We ran r²SCAN on AgPt in No. 194 and found that its crystal density is 15.68 g/cm3, its atomization energy per atom is 4.35 eV per atom and its N(EF) is 0.39 per eV per atom.
We ran r²SCAN on Lu2O6Ru in No. 150 and found that its crystal density is 7.94 g/cm3, its signed distance to the hull of all other phases (positive above) is 47 meV/atom, its atomization energy per atom is 6.10 eV per atom and its N(EF) is 0.41 per eV per atom.
When O5Sc2W in No. 61 is calculated with r²SCAN, the mean atomic volume is 11 A^3/atom.
We ran r²SCAN on GaSiTh in No. 187 and found that its crystal density is 8.54 g/cm3, its signed distance to the hull of all other phases (positive above) is 54 meV/atom, its atomization energy per atom is 5.11 eV per atom and its N(EF) is 0.94 per eV per atom.
When Hf2NbCrC4 in R-3m is calculated with r²SCAN, the shear modulus G is 192 GPa and the Young's modulus of elasticity is 458 GPa.
When GaLaS5Sr2 in No. 14 is calculated with PET-MAD, harmonic, on a structure that the potential relaxed and DFT didn't, the MLIP-predicted lowest ω_opt(Γ) (< 0 if imaginary) is 36 cm^-1, the ML-potential frequency of the top Gamma-point phonon excluding the LO shift is 422 cm^-1, the lowest phonon frequency at cell-doubling wavevectors from a machine-learning potential (negative if imaginary) is 22 cm^-1, the frequency of the most unstable phonon mode with a machine-learned interatomic potential (negative, or 0 if all modes are stable) is 0 cm^-1, the MLIP maximum phonon frequency is 424 cm^-1 and the MLIP-predicted mean phonon wavenumber is 169 cm^-1.
When Ca2RhSi in No. 129 is calculated with r²SCAN, the max. atomic moment is 0.04 μB, the net magnetization is 0.02 T and the unsigned degree of spin polarisation at EF is 18 %.
When Mn11Nb4V3(01-12) surface in No. 164 is calculated with r²SCAN, the γ_surf is 2.4 J m⁻².
When the (110) surface of YPtAuCd in F-43m is calculated with r2SCAN+rVV10, the work function is 3.9 eV.
When CuAuS in Cmcm is calculated with r²SCAN, the shear modulus G is 20 GPa and the Young's modulus of elasticity is 55 GPa.
We ran r²SCAN on Ti2Ni2In in P4/mbm and found that its compression modulus is 151 GPa.
When Co9Si4V3 in No. 221 (double counting: fixed, bands: pbesol, kelvin: 600) is calculated with PBEsol+DMFT at 600 K with a fixed double counting, the magnetic-ion share of the DMFT DOS at the gap edge where that share is smaller (0 if gapless or if a wide band sets the gap) is 0.00 %.
We ran r²SCAN on CuSiTa in No. 62 and found that its crystal density is 10.96 g/cm3, its signed distance to the hull of all other phases (positive above) is 15 meV/atom, its atomization energy per atom is 5.93 eV per atom and its N(EF) is 0.09 per eV per atom.
As measured, VO2 (P21/c) has a density of 4.65 g/cm³ (specific gravity). When O2V(M1) in No. 14 is calculated with r2SCAN+U, the crystal density is 4.64 g/cm3 and the signed distance to the hull of all other phases (positive above) is -9 meV/atom.
We ran vdW-DF3-opt2 on AcBiOSTe in No. 129 and found that its computed E_gap is 0.7 eV.
We ran r2SCAN+rVV10 on Pd3Ru2Sb5 in No. 2 and found that its crystal density is 9.69 g/cm3, its signed distance to the hull of all other phases (positive above) is 23 meV/atom, its atomization energy per atom is 4.41 eV per atom and its N(EF) is 0.46 per eV per atom.
We ran r²SCAN on C4Co4Cu in No. 164 and found that its mean atomic volume is 10 A^3/atom.
When Fe3Si4Y2 in No. 63 is calculated with r²SCAN, the compression modulus is 122 GPa.
We ran r²SCAN on MnTa4 in No. 166 and found that its crystal density is 15.71 g/cm3, its signed distance to the hull of all other phases (positive above) is 116 meV/atom, its atomization energy per atom is 6.95 eV per atom and its N(EF) is 0.96 per eV per atom.
We ran r²SCAN on As6Ba3Cu2MgMn6Te2 in No. 44 (remark: the magnetic order is undecided) and found that its total magnetic moment per atom is 0.0 μB per atom.
We ran GGA-PBEsol on H2HfN4Ta2 in No. 166 (plane: (0 0 1), along: 1 0 0) and found that its ideal shear strength (ISS) is 1.0 GPa and its shear strain corresponding to the ideal shear strength is 4 %.
We ran HSE06 on Fe17K13O32 in No. 82 (remark: the magnetic order is undecided) and found that its total magnetic moment per atom is 0.1 μB per atom.
When GeMoP6Si in No. 1 is calculated with r2SCAN+rVV10, the compression modulus is 126 GPa.
We ran r²SCAN on BN2O3Y3 in No. 47 and found that its total magnetic moment per atom is 0.0 μB per atom.
We ran r²SCAN on FeGeHY in No. 129 and found that its E_f is -0.6 eV per atom.
When Au3Mn2Sb3 in No. 185 is calculated with r2SCAN+rVV10 (remark: the magnetic order is undecided), the max. atomic moment is 4.30 μB, the net magnetization is 0.56 T, the unsigned degree of spin polarisation at EF is 40 % and the energy advantage of parallel spin alignment over the best alternative arrangement is 2 meV per magnetic atom.
We ran r2SCAN+DMFT at 600 K with a fixed double counting, paramagnetic on Mn4NiIrAs in P4/mmm (double counting: fixed, kelvin: 600) and found that its Eg (DMFT, paramagnetic) is 0.0 eV, its largest PM-state long-lived site magnetic moment along one axis calculated with DMFT is 3.46 μB and its largest DMFT instantaneous on-site magnetic moment (z component) is 3.64 μB.
We ran r²SCAN on IrRh4Zr in No. 216 and found that its total magnetic moment per atom is 0.0 μB per atom.
We ran r2SCAN+U on ordered Rb0.5Li0.5FeO2 in No. 1 and found that its crystal density is 3.71 g/cm3 and its signed distance to the hull of all other phases (positive above) is 108 meV/atom.
We ran r²SCAN on Hf10MnSb5 in No. 97 and found that its crystal density is 12.09 g/cm3, its signed distance to the hull of all other phases (positive above) is -14 meV/atom, its atomization energy per atom is 5.49 eV per atom and its N(EF) is 0.66 per eV per atom.
We ran r2SCANh on Be4Ga2Ge3SiN10 in P21 and found that its computed E_gap is 4.8 eV.
We ran r2SCAN+U on Ga2CrO5 in P-1 and found that its crystal density is 5.26 g/cm3 and its signed distance to the hull of all other phases (positive above) is 120 meV/atom.